Calculated properties

formula & symmetry & method & calculated least direct gap by G0W0 with spin-orbit coupling [eV] & calculated excess of the least direct gap over the band gap by G0W0 with spin-orbit coupling [eV] \\
\hline
CdGaAlSe4 & I-4 & G0W0 from r2SCAN (with r2SCAN's spin-orbit coupling added) & 2.95 & 0.00 \\
monoclinic Ca$_2$CdSe$_3$ & Cc & G0W0 from r2SCAN (with r2SCAN's spin-orbit coupling added) & 3.75 & 0.01 \\
AgGa3As2Se2 & P-4m2 & G0W0 from r2SCAN (with r2SCAN's spin-orbit coupling added) & 0.90 & 0.00 \\
tetragonal BiGa$_2$Te$_4$ & P4/nnc & G0W0 from r2SCAN (with r2SCAN's spin-orbit coupling added) & 1.60 & 0.18 \\
wurtzite CdSe & - & G0W0 from r2SCAN (with r2SCAN's spin-orbit coupling added) & 1.71 & 0.00 \\
InVO4 & Cmcm & G0W0 from r2SCAN (with r2SCAN's spin-orbit coupling added) & 5.54 & 0.02 \\
BaZnO2 & P3121 & G0W0 from r2SCAN (with r2SCAN's spin-orbit coupling added) & 4.40 & 0.02 \\
orthorhombic Mg$_2$InAsN$_4$ & Pmn2$_1$ & G0W0 from r2SCAN (with r2SCAN's spin-orbit coupling added) & 3.36 & 0.07 \\
monoclinic CsCd$_2$Br$_5$ & P2$_1$/m & G0W0 from r2SCAN (with r2SCAN's spin-orbit coupling added) & 4.34 & 0.09 \\
ZnSn3Nb2O9 & Cm & G0W0 from r2SCAN (with r2SCAN's spin-orbit coupling added) & 3.73 & 0.69 \\
monoclinic TlAcO$_3$ & P2$_1$/m & G0W0 from r2SCAN (with r2SCAN's spin-orbit coupling added) & 3.14 & 0.37 \\
tetragonal BaCdPF & P4/nmm & G0W0 from r2SCAN (with r2SCAN's spin-orbit coupling added) & 2.09 & 0.00 \\
orthorhombic Bi$_2$GeO$_5$ & Pnma & G0W0 from r2SCAN (with r2SCAN's spin-orbit coupling added) & 3.64 & 0.51 \\
orthorhombic MgAl$_2$GeN$_4$ & Pmn2$_1$ & G0W0 from r2SCAN (with r2SCAN's spin-orbit coupling added) & 5.48 & 0.00 \\
tetragonal Ag$_2$CdGeTe$_4$ & I$\bar{4}$ & G0W0 from r2SCAN (with r2SCAN's spin-orbit coupling added) & 0.55 & 0.00 \\
β-LiGaO$_2$ & - & G0W0 from r2SCAN (with r2SCAN's spin-orbit coupling added) & 6.20 & 0.00 \\
alpha-ScO(OH) & Pnma & G0W0 from r2SCAN & 7.66 & 0.06 \\
tetragonal BeAl$_2$SiN$_4$ & I$\bar{4}$2m & G0W0 from r2SCAN & 5.51 & 0.00 \\
rhombohedral ScInO$_3$ & R$\bar{3}$ & G0W0 from r2SCAN (with r2SCAN's spin-orbit coupling added) & 5.47 & 0.20 \\
Sr2ZnN2 & I4/mmm & G0W0 from r2SCAN (with r2SCAN's spin-orbit coupling added) & 1.95 & 0.00 \\
tetragonal SrPbTi$_2$O$_6$ & P4/mmm & G0W0 from r2SCAN (with r2SCAN's spin-orbit coupling added) & 3.07 & 0.09 \\
BaSi2O5 & C2/c & G0W0 from r2SCAN (with r2SCAN's spin-orbit coupling added) & 7.97 & 0.00 \\
tetragonal MgCdZn$_2$S$_4$ & I$\bar{4}$ & G0W0 from r2SCAN (with r2SCAN's spin-orbit coupling added) & 3.70 & 0.00 \\
alpha′-Ga$_2$S$_3$ & Cc & G0W0 from r2SCAN (with r2SCAN's spin-orbit coupling added) & 3.38 & 0.00 \\
Sc3In5O12 & Ia-3d & G0W0 from r2SCAN (with r2SCAN's spin-orbit coupling added) & 3.58 & 0.00 \\
RbTiTaO5 & Pnma & G0W0 from r2SCAN (with r2SCAN's spin-orbit coupling added) & 5.51 & 0.15 \\
orthorhombic RbKP$_3$ & Fmmm & G0W0 from r2SCAN (with r2SCAN's spin-orbit coupling added) & 1.97 & 0.00 \\
hexagonal La$_2$O$_2$S & - & G0W0 from r2SCAN (with r2SCAN's spin-orbit coupling added) & 5.39 & 0.75 \\
Hg3BeSe4 & I-42m & G0W0 from r2SCAN (with r2SCAN's spin-orbit coupling added) & 0.65 & 0.00 \\
BiMg2InN4 & Pmn21 & G0W0 from r2SCAN (with r2SCAN's spin-orbit coupling added) & 1.44 & 0.00 \\
MgZnTeSe & R3m & G0W0 from r2SCAN (with r2SCAN's spin-orbit coupling added) & 2.83 & 0.00 \\
orthorhombic CdInPS & Pmn2$_1$ & G0W0 from r2SCAN (with r2SCAN's spin-orbit coupling added) & 1.58 & 0.00 \\